Q: What does LDA give for tetragonal Li2MnCoAs2 (P-4m2) (remark: doubtful)?
A: The density of states N(E) averaged over approximately EF ± 0.2 eV is 0.733 states/eV per atom, the DOS spin polarization near EF is -40.23 % and the largest on-site spin moment is 1.774 Bohr magnetons.

Q: What does AM05 give for L12 CoPd3?
A: The density of states N(E) averaged over approximately EF ± 0.2 eV is 1.703 states/eV per atom, the DOS spin polarization near EF is -69.77 % and the largest on-site spin moment is 2.073 Bohr magnetons.
Experimentally, CoPd3 (phase not stated) has an ordered moment of 2 μB (for Co, neutron diffraction).

Task: estimate the r2SCAN+rVV10 result for the (010) surface of orthorhombic Cu2GeSe3 (Imm2) (17.8 Å film) (remark: doubtful).
Answer: density of states N(E) averaged over approximately EF ± 0.2 eV 0.134 states/eV per atom

Task: estimate the GGA-PBE result for a film, in (11-20) orientation, of CoCu (approx. thickness 7 Å, Al instead of the outermost Co).
Answer: density of states N(E) averaged over approximately EF ± 0.2 eV 0.811 states/eV per atom, DOS spin polarization near EF -35.92 % and largest on-site spin moment 1.382 Bohr magnetons

Q: What does LDA give for In (Im-3m)?
A: The density of states N(E) averaged over approximately EF ± 0.2 eV is 0.448 states/eV per atom and the average band velocity magnitude at EF is 15.14 10⁵ m/s.

Task: estimate the GGA-PBEsol result for rhombohedral HfZrCO(11-20) surface (R3m) (9.7 Å slab).
Answer: density of states N(E) averaged over approximately EF ± 0.2 eV 0.375 states/eV per atom

Q: What does GGA-PBE give for the (10-10) surface of NbAl5 (P6322) (13.0 Å film)?
A: The density of states N(E) averaged over approximately EF ± 0.2 eV is 0.476 states/eV per atom.

Task: estimate the GGA-PBE result for tetragonal Fe2As(100) surface (P4/nmm) (3.7 Å slab).
Answer: density of states N(E) averaged over approximately EF ± 0.2 eV 0.770 states/eV per atom, DOS spin polarization near EF -27.07 % and largest on-site spin moment 2.377 Bohr magnetons

Task: estimate the GGA-PBE result for tetragonal PtAl(110) surface (P4/mmm) (6.8 Å slab).
Answer: density of states N(E) averaged over approximately EF ± 0.2 eV 0.419 states/eV per atom

Q: What does revPBE give for rhombohedral Au2CdHfSn2(11-20) surface (R3m) (9.2 Å slab)?
A: The density of states N(E) averaged over approximately EF ± 0.2 eV is 0.542 states/eV per atom.

Q: What does r²SCAN give for B2 TiCo(110) surface (Pm-3m) (4.2 Å slab) (remark: doubtful)?
A: The density of states N(E) averaged over approximately EF ± 0.2 eV is 0.730 states/eV per atom, the DOS spin polarization near EF is 18.88 % and the largest on-site spin moment is 1.018 Bohr magnetons.

Q: What does GGA-PBE give for the (100) surface of TiTaSiGe (Pmn21) (7.0 Å film)?
A: The density of states N(E) averaged over approximately EF ± 0.2 eV is 0.787 states/eV per atom.

Q: What does GGA-PBEsol give for trigonal SnGe (P3m1)?
A: The density of states N(E) averaged over approximately EF ± 0.2 eV is 0.132 states/eV per atom.

Task: estimate the GGA-PBEsol result for monoclinic W2MoCrN4(010) surface (Cm) (7.1 Å slab).
Answer: density of states N(E) averaged over approximately EF ± 0.2 eV 0.575 states/eV per atom, DOS spin polarization near EF -6.35 % and largest on-site spin moment 1.178 Bohr magnetons

Task: estimate the GGA-PBEsol result for tetragonal Ta4SeS(110) surface (P4mm) (7.1 Å slab).
Answer: density of states N(E) averaged over approximately EF ± 0.2 eV 0.767 states/eV per atom

Q: What does RPBE give for FeB-type HfSi(100) surface (Pnma) (13.8 Å slab)?
A: The density of states N(E) averaged over approximately EF ± 0.2 eV is 0.433 states/eV per atom.

Task: estimate the rev-vdW-DF2 result for the (100) surface of Mo3Ag2 (C2/m) (13.6 Å film).
Answer: density of states N(E) averaged over approximately EF ± 0.2 eV 0.705 states/eV per atom

Q: What does GGA-PBE give for the (0001) surface of Co2AlSi2 (P-3m1) (13.9 Å film)?
A: The density of states N(E) averaged over approximately EF ± 0.2 eV is 0.284 states/eV per atom.

Task: estimate the GGA-PBEsol result for the (10-10) surface of RhCo (R-3m) (4.6 Å film).
Answer: density of states N(E) averaged over approximately EF ± 0.2 eV 1.557 states/eV per atom, DOS spin polarization near EF -27.27 % and largest on-site spin moment 2.053 Bohr magnetons

Q: What does r²SCAN give for orthorhombic RuIrO4(010) surface (Cmmm) (6.3 Å slab)?
A: The density of states N(E) averaged over approximately EF ± 0.2 eV is 0.588 states/eV per atom.

Task: estimate the LDA result for monoclinic TaW5 (P2/m).
Answer: density of states N(E) averaged over approximately EF ± 0.2 eV 0.378 states/eV per atom

Q: What does revPBE give for the (111) surface of VPt3 (Pm-3m) (6.7 Å film)?
A: The density of states N(E) averaged over approximately EF ± 0.2 eV is 1.236 states/eV per atom, the DOS spin polarization near EF is 47.02 % and the largest on-site spin moment is 1.306 Bohr magnetons.

Task: estimate the GGA-PBEsol result for Zr2CS MAX phase(11-20) surface (8.5 Å slab).
Answer: density of states N(E) averaged over approximately EF ± 0.2 eV 0.467 states/eV per atom

Q: What does WC give for a sheet of TaS2 (R-3m) (2 layers)?
A: The density of states N(E) averaged over approximately EF ± 0.2 eV is 0.486 states/eV per atom.